DFT results

With r²SCAN, we obtain for tetragonal Ba4Mg5La [P4/mmm] an atomic volume of 39.6 Å3/atom. With r²SCAN, we obtain for a neutral carbon vacancy defect (Vac_{C}) in monoclinic Hf2Nb2CN3 [P2/m] (32-atom cell, chemical potentials of the pure elements) a formation energy E_f of 1.54 eV. With HSE06, we obtain for a freestanding sheet of monoclinic TlCdFBr2 [P21/m] (1 monolayer) an electron affinity of 2.88 eV. With r2SCAN+rVV10, we obtain for niobium substituting for tantalum (Nb_{Ta}) in tetragonal TaNi6Zn [P4/mmm] (substitution level 1/4) a near-Fermi-level density of states (DOS, window half-width ≈ 0.4 eV) of 0.746 states/eV per atom.